Computed values

NbRu6Ta2Ti3 [P-3m1], neutral niobium-on-ruthenium antisite defect (NbRu) (next to 1 Nb, 3 Ta and 4 Ti), 36-atom host supercell; r²SCAN; average DOS within approximately ±0.4 eV of the Fermi level 0.748 states/eV per atom
YTiCu2Pd4 [Pmm2]; LDA; average DOS within approximately ±0.4 eV of the Fermi level 0.570 states/eV per atom
InPd3 [Pm-3m], bismuth dopant on an indium site (BiIn), substituted fraction x = 1/8; rev-vdW-DF2; average DOS within approximately ±0.4 eV of the Fermi level 0.709 states/eV per atom
MoAs2 [C2/m], Ca substituting for Mo, 1 in 12; HISS; average DOS within approximately ±0.4 eV of the Fermi level 0.180 states/eV per atom
AlAu3Ga4Y2 [C222]; r²SCAN; average DOS within approximately ±0.4 eV of the Fermi level 0.335 states/eV per atom
PdS6Ta2 [C2/m], chlorine dopant on a sulfur site (ClS) (site 2 of 3), substituted fraction x = 1/18; r2SCAN+D3(BJ); average DOS within approximately ±0.4 eV of the Fermi level 0.160 states/eV per atom
TaPd3 [P21/m], Cu substituting for Pd (site 4 of 4), 1 in 24; GGA-PBEsol; average DOS within approximately ±0.4 eV of the Fermi level 0.438 states/eV per atom
tin ditelluride [P63mc]; LDA; average DOS within approximately ±0.4 eV of the Fermi level 0.533 states/eV per atom
SrInB2O6 [R-3]; HISS; average DOS within approximately ±0.4 eV of the Fermi level 0.366 states/eV per atom
Ba2InOSr [P4/mmm], zirconium dopant on a barium site (ZrBa), substituted fraction x = 1/12; mBEEF; average DOS within approximately ±0.4 eV of the Fermi level 0.551 states/eV per atom
AgAuHf [I4mm]; GGA-PBEsol; average DOS within approximately ±0.4 eV of the Fermi level 0.463 states/eV per atom
N3NbTa2 [P63/mmc], neutral niobium monovacancy (VNb), 48-atom host supercell; HSE12; average DOS within approximately ±0.4 eV of the Fermi level 0.204 states/eV per atom
As3Sb5Sc10Se2 [Pm]; r2SCAN+SOC; average DOS within approximately ±0.4 eV of the Fermi level 0.302 states/eV per atom
GeLaPd2 [Pnma]; rev-vdW-DF2; average DOS within approximately ±0.4 eV of the Fermi level 0.422 states/eV per atom
V4C3Si [P63/mmc], Ta substituting for V (6-fold site), 4.17% Ta; GGA-PBEsol; average DOS within approximately ±0.4 eV of the Fermi level 0.612 states/eV per atom
Ba3Ga2 [P4/mbm]; GGA-PBEsol; average DOS within approximately ±0.4 eV of the Fermi level 1.234 states/eV per atom
Ta6MoC7 [C2/m], Sc substituting for Ta (site 1 of 3), 1 in 18; HSE06 (remark: doubtful: the cell isn't fully relaxed); average DOS within approximately ±0.4 eV of the Fermi level 0.265 states/eV per atom
D019 Ti3In [P63/mmc], Y substituting for In, 1 in 6; vdW-DF2; average DOS within approximately ±0.4 eV of the Fermi level 1.327 states/eV per atom
NbPdSi [Pnma], silver dopant on a palladium site (AgPd), substituted fraction x = 1/8; GGA-PBEsol; average DOS within approximately ±0.4 eV of the Fermi level 0.552 states/eV per atom
CTiV [I-42d]; GGA-PBEsol; average DOS within approximately ±0.4 eV of the Fermi level 0.562 states/eV per atom
In3Mg3PdRh2 [P-62m], cobalt dopant on a rhodium site (CoRh), substituted fraction x = 1/6; GGA-PBEsol; average DOS within approximately ±0.4 eV of the Fermi level 0.487 states/eV per atom; spin polarisation near the Fermi level -2.44 %; total spin magnetic moment of the cell 0.296 Bohr magnetons; highest spin moment of any atom 0.333 Bohr magnetons
Rh5SiTi2 [Pbam], neutral silicon-on-rhodium antisite defect (SiRh) (next to 6 Rh, 2 Si and 4 Ti), 32-atom host supercell; optB88-vdW; average DOS within approximately ±0.4 eV of the Fermi level 0.413 states/eV per atom
AlSnV6 [Pm-3], cadmium dopant on an aluminum site (Cd_Al), substituted fraction x = 1/4; GGA-PBEsol; average DOS within approximately ±0.4 eV of the Fermi level 1.374 states/eV per atom
Mn5Si3-type Si3Y5, tin dopant on a silicon site (SnSi), substituted fraction x = 1/12; r2SCAN+SOC; average DOS within approximately ±0.4 eV of the Fermi level 0.564 states/eV per atom